DFT results

## BaGa3Al (I4mm), (100) surface, 13.6 Å film
WC results
remark: doubtful
density of electronic states g(E) within roughly 0.2 eV on either side of the Fermi level: 0.460 states/eV per atom

## LuFe₂Si₂ (I4/mmm), (100)-oriented surface, film 3.9 angstroms in thickness
PBEsol results
density of electronic states g(E) within roughly 0.2 eV on either side of the Fermi level: 1.077 states/eV per atom
DOS spin polarization near EF: -36.37 %
largest local magnetic moment (spin contribution): 1.625 Bohr magnetons